Formula & Symmetry & Theory & Result \\
\hline
MoScB2 & Pnma, #62 & PBEsol & direction-averaged CLTE (PBEsol, full QHA, T = 300 K) 6.1 ×10⁻⁶ K⁻¹; fraction of the positive thermal expansion canceled by negative-Grüneisen modes at 300 K (PBEsol) 0.0 % \\
MgIr3B & Pm-3m & r2SCAN & magnetic moment 0.00 μ_B/atom \\
Y2AsS & R-3m & PBEsol & room-temperature resistivity 17.4 micro-ohm cm \\
Ba2MgB2O6 & R-3m, #166 & r2SCAN & magnetic moment 0.00 μ_B/atom \\